With r²SCAN, we obtain for La2Ni2O3N (Fmmm) a mean distance from N to its 2 nearest neighbours of 1.901 Å.